Simulation summary

When ZnY2N (#63) is calculated with r2SCAN meta-GGA, the formation energy from the elements is -1.09 eV per atom.

When GaFeZnO4 (#74) is calculated with Meep, on r2SCAN with the gap of HSE06, the wire grid polarizer contrast ratio at 248 nm is 7.5 dB and the WGP transmission T (λ = 248 nm) is 76 %.

We ran r2SCAN meta-GGA on CdHf2 (#139) and found that its calculated density is 12.03 g/cc, its energy relative to competing phases is -21 meV per atom, its cohesive energy (E_coh) is 4.69 eV per atom and its DOS at E_F is 0.54 per eV per atom.

When VMg2O3 (#164) is calculated with r2SCAN+U with independent particles and r2SCAN+U's gap, where absorption reaches 1 per μm (remark: by direct transitions alone, 0.93 eV above the indirect gap), the threshold energy hν for an absorption coefficient of 1 per micron is 3.38 eV.

When ScBiCa2O6 (#14) is calculated with HSE06 hybrid DFT, the formation energy from the elements is -2.49 eV per atom.

When Be2ZnSe3 (#44) is calculated with HSE06 hybrid DFT, the formation energy from the elements is -0.90 eV per atom.

When the SnGaCa(10-16) surface (#194) is calculated with r2SCAN+rVV10, the E_surf is 0.90 J/m2.

We ran r2SCAN meta-GGA on NbTiLaO6 (#149) and found that its mean atomic volume is 13.5 A^3/atom.